AlBN₂ [Cm], (010) plane strained biaxially by +1% / DFT (LDA) / energy relative to the unstrained cell 2.512 meV/atom / mean in-plane stress, positive in tension 4.723 GPa
PdNi₂Al [P4/mmm], uniaxial strain ∥ [001]: -0.5% / EAM (force field) / energy relative to the unstrained cell 0.045 meV/atom / uniaxial stress, positive in tension -0.211 GPa
β-HgS, sheared by +1.2% between the [110] and [001] axes / DFT (LDA) / energy relative to the unstrained cell 0.264 meV/atom / shear stress 0.285 GPa
WInO4 [Cmmm], +1% biaxial strain in the (001) plane / PET-MAD-S 1.6 (machine-learned potential) / energy relative to the unstrained cell 2.739 meV/atom / mean in-plane stress, positive in tension 3.755 GPa
Sr₄Sc₄In₃Ga [I4mm], uniaxial strain ∥ [110]: +2% / DFT-HSE06 / energy relative to the unstrained cell 2.593 meV/atom / uniaxial stress, positive in tension 1.329 GPa
γ-Sr₂GeSe₄, (001) plane strained biaxially by -2.25% / DFT-PBEsol / energy relative to the unstrained cell 4.466 meV/atom / mean in-plane stress, positive in tension -1.159 GPa
Cd2Be2S3Se [R3m], -0.5% uniaxial strain along [1-100] / DFT-PBEsol / energy relative to the unstrained cell 0.109 meV/atom / uniaxial stress, positive in tension -0.353 GPa
MgAl₂GeN₄ [I-42m], (100) plane strained biaxially by -1.5% / SevenNet-0 (machine-learned potential) / energy relative to the unstrained cell 3.634 meV/atom / mean in-plane stress, positive in tension -3.504 GPa
stannite Cu₂HgGeS₄, uniaxial strain ∥ [110]: -0.75% / DFT-PBEsol / energy relative to the unstrained cell 0.293 meV/atom / uniaxial stress, positive in tension -0.646 GPa
rock-salt BaTe [Fm-3m], under biaxial strain of +1.5% in the (001) plane, other dimensions fixed / DFT-r2SCAN / energy relative to the unstrained cell 4.441 meV/atom / mean in-plane stress, positive in tension 1.119 GPa
B3 BeS, (111) plane strained biaxially by -0.5% / DFT-PBEsol / energy relative to the unstrained cell 0.544 meV/atom / mean in-plane stress, positive in tension -1.180 GPa
AlSb, (110) plane strained biaxially by +1.6% / DFT (LDA) / energy relative to the unstrained cell 5.066 meV/atom / mean in-plane stress, positive in tension 1.785 GPa
Bi₅SbWO₁₂ [P1], (010) plane strained biaxially by +4.5% / DFT-PBEsol / energy relative to the unstrained cell 21.25 meV/atom / mean in-plane stress, positive in tension 4.351 GPa
CdZn₆S₇ [R3m], sheared by +3.6% between the [11-20] and [0001] axes / DFT-r2SCAN / energy relative to the unstrained cell 2.174 meV/atom / shear stress 0.951 GPa
Na2ZnSiS2Se2 [Fmm2], +2.4% biaxial strain in the (010) plane / DFT-r2SCAN / energy relative to the unstrained cell 7.856 meV/atom / mean in-plane stress, positive in tension 2.081 GPa
AgInTe2 [I-42d], -2.4% biaxial strain in the (100) plane, other dimensions held / r²SCAN+SOC / energy relative to the unstrained cell 11.52 meV/atom / mean in-plane stress, positive in tension -2.384 GPa
ZrWCoSi₂ [I-4m2], (110) plane strained biaxially by +1.5% / DFT-HSE06 (remark: doubtful) / energy relative to the unstrained cell 8.223 meV/atom / mean in-plane stress, positive in tension 5.844 GPa
InGa4P3As2 [R3m], +1.5% uniaxial strain along [11-20], other dimensions held / DFT-PBEsol / energy relative to the unstrained cell 2.087 meV/atom / uniaxial stress, positive in tension 1.986 GPa
BaTeSe₂ [P4mm], (001) plane strained biaxially by +1% / PET-OMAD-S (machine-learned potential) / energy relative to the unstrained cell 2.209 meV/atom / mean in-plane stress, positive in tension 1.125 GPa
Ag₂InGaSe₂Te₂ [C2], (001) plane strained biaxially by +2% / r²SCAN+rVV10 / energy relative to the unstrained cell 5.342 meV/atom / mean in-plane stress, positive in tension 1.486 GPa
GaAl2P2As [P3m1], -1% uniaxial strain along [11-20] / GFN1-xTB (tight binding) / energy relative to the unstrained cell 0.632 meV/atom / uniaxial stress, positive in tension -0.951 GPa
ZrAuGa [F-43m], +1.5% uniaxial deformation along [001], cell otherwise fixed / SevenNet-l3i5 (machine-learned potential) / energy relative to the unstrained cell 2.054 meV/atom / uniaxial stress, positive in tension 2.042 GPa
kesterite Cu₂ZnSnSe₄, sheared by +4.5% between the [110] and [001] axes / vdW-DF2 / energy relative to the unstrained cell 4.572 meV/atom / shear stress 1.219 GPa
rhombohedral Al₄C₃, under biaxial strain of +2% in the (10-10) plane, other dimensions fixed / DFT-r2SCAN / energy relative to the unstrained cell 11.52 meV/atom / mean in-plane stress, positive in tension 7.799 GPa
β-HfMo₂O₈ [C2/c], under biaxial strain of +2% in the (001) plane, other dimensions fixed / DFT-PBEsol / energy relative to the unstrained cell 7.858 meV/atom / mean in-plane stress, positive in tension 4.682 GPa
CdHg₅S₂Se₄ [P1], (001) plane strained biaxially by -1% / DFT-r2SCAN / energy relative to the unstrained cell 1.288 meV/atom / mean in-plane stress, positive in tension -0.732 GPa
NiAs-type AuSn, (0001) plane strained biaxially by -2.4% / vdW-DF (remark: doubtful) / energy relative to the unstrained cell 6.910 meV/atom
Hf₂ZnN [R-3m], under biaxial strain of +2.4% in the (0001) plane, other dimensions fixed / PET-OMat-S (machine-learned potential) / energy relative to the unstrained cell 18.64 meV/atom / mean in-plane stress, positive in tension 7.607 GPa
MoB [I41/amd], +0.75% shear strain between [110] and [001] / MACE-MPA-0 (machine-learned potential) / energy relative to the unstrained cell 0.436 meV/atom / shear stress 1.804 GPa
Ga3AlNAs3 [Pm], +1% biaxial strain in the (001) plane / DFT-r2SCAN / energy relative to the unstrained cell 2.265 meV/atom / mean in-plane stress, positive in tension 1.859 GPa
GaAlNAs [P222₁], (010) plane strained biaxially by +1% / DFT-r2SCAN / energy relative to the unstrained cell 1.551 meV/atom / mean in-plane stress, positive in tension 1.590 GPa
Pb₂TiNbO₆ [P4/mmm], (001) plane strained biaxially by -1% / CHGNet 0.3.0 (machine-learned potential) / energy relative to the unstrained cell 2.039 meV/atom / mean in-plane stress, positive in tension -2.225 GPa